First-principles data

r²SCAN molecular dynamics predicts that a recoiling C atom in C (Fd-3m) (bonded to 4 C, 184-atom cell at 0 K, kicked about 3° off [-1-1-1], 69° from pointing at a bonded neighbour, on a line that passes 0.2 Å from the C atom 4.6 Å ahead) (remark: not checked against measurements; from the kinematics of one head-on collision with a free atom) has a minimum Xe ion energy to give the threshold recoil (for any lasting damage) of 101 eV and a minimum electron energy to give the threshold recoil (for any lasting damage) of 149 keV. r²SCAN molecular dynamics gives the Si primary knock-on atom (PKA) in cubic Si (Fd-3m, cubic) (primary knock-on atom with 4 bonds to silicon, 0 K simulation cell of 144 atoms, launched roughly 3° off [211] and 22° from head-on toward a bonded neighbor, launch line passing 0.9 Å from the silicon atom 2.2 Å ahead) (remark: not checked against measurements; may be too low, as the damage wasn't relaxed; from the kinematics of one head-on collision with a free atom) a minimum Xe ion energy to give the threshold recoil (for any lasting damage) of 25.8 eV and a minimum electron energy to give the threshold recoil (for any lasting damage) of 165 keV. r²SCAN molecular dynamics gives the Si primary knock-on atom (PKA) in hexagonal SiC (P63mc, hexagonal) (4H polytype, PKA on one of the inequivalent sites with 4 C nearest neighbors, 192-atom supercell at 0 K, recoil along [0.71 0.07 -0.78 1], 22° from the direction to a bonded neighbor, impact parameter 0.7 Å with the C atom 1.8 Å ahead) (remark: not checked against measurements; from the kinematics of one head-on collision with a free atom) a minimum Xe ion energy to give the threshold recoil (for any lasting damage) of 111 eV and a minimum electron energy to give the threshold recoil (for any lasting damage) of 540 keV. r²SCAN molecular dynamics predicts that the Ge primary knock-on atom (PKA) in cubic SiGe (F-43m, cubic) (primary knock-on atom with 4 bonds to silicon, 0 K simulation cell of 144 atoms, launched roughly 3° off [100] and 52° from head-on toward a bonded neighbor, launch line passing 1.8 Å from the silicon atom 4.2 Å ahead) (remark: not checked against measurements; from the kinematics of one head-on collision with a free atom) has a minimum Xe ion energy to give the threshold recoil (for any lasting damage) of 17.9 eV and a minimum electron energy to give the threshold recoil (for any lasting damage) of 392 keV. r²SCAN molecular dynamics predicts that a recoiling Al atom in Al2O3 (corundum structure, bonded to 6 O, 190-atom cell at 0 K, kicked along [1 -0.1 -0.9 0.02], 42° from pointing at a bonded neighbour, on a line that passes 0.5 Å from the Al atom 2.8 Å ahead) (remark: this method missed its lab check in oxides; from the kinematics of one head-on collision with a free atom) has a minimum Xe ion energy to give the threshold recoil (for any lasting damage) of 150 eV and a minimum electron energy to give the threshold recoil (for any lasting damage) of 641 keV.